Calculated properties

crystal; system; theory; remark; result
unsupported 2-cation-layer (111) slab cleaved from ferroelectric o-Hf0.5Zr0.5O2 (Pca21); 1 × (F⁻ adsorbate on the positive side, substitutional F at an O site on the negative side) per 45 Å² cell, Hf and Zr occupying alternate planes, polar along c; r2SCAN+rVV10; not checked against measurements; "mean bond length of O bound to 4 cations (at the polarization's negative face) 2.19 Å; mean Bader charge of O bound to 4 cations (at the polarization's negative face) -1.33 e"
a free-standing (111) film of 5 cation layers cut from polar orthorhombic (Pca21) HfO2; polar axis c, with 3 NH3 taken up on each face per 45 Å² cell; r2SCAN+rVV10; not checked against measurements; "mean bond length of O bound to 4 cations (at the polarization's negative face) 2.18 Å; mean Bader charge of O bound to 4 cations (at the polarization's negative face) -1.34 e"
a free-standing (001) film of 6 cation layers cut from tetragonal (P42/nmc) ZrO2; indexed on a 3.6 × 3.6 × 5.2 Å cell, with 1 HCl taken up on each face per 26 Å² cell; r2SCAN+rVV10; "not checked against measurements; the film left that phase as it relaxed, and what it became depends on the search"; "mean bond length of O bound to 4 cations (at the surface) 2.20 Å; mean Bader charge of O bound to 4 cations (at the surface) -1.35 e; mean bond length of OH bound to 2 cations (at the surface) 2.13 Å; mean Bader charge of OH bound to 2 cations (at the surface) -0.69 e"